First-principles data

## thermal ALD of Ru on Ru(0001) from Ru(CH2CHCHCH2)(PhEt), then HCOOH, doses: 10 Pa for 2 s then 100 Pa for 10 s, with 5 s purges, PhEt: ethylbenzene
a mean-field microkinetic model on RPBE//rev-vdW-DF2 (worse than guessing on published processes) results
remark: this model missed its lab check; the precursor already loosens a ligand as it lands; the model has no sink for the precursor's carbon, so any that stays limits growth; no growth of Ru, with solid C favoured; that may be false, as this functional puts deposition too far uphill
net Ru deposition per ALD cycle at 100 °C: 0.00 atoms/nm²
net Ru deposition per ALD cycle at 200 °C: 0.00 atoms/nm²
net Ru deposition per ALD cycle at 300 °C: 0.0062 atoms/nm²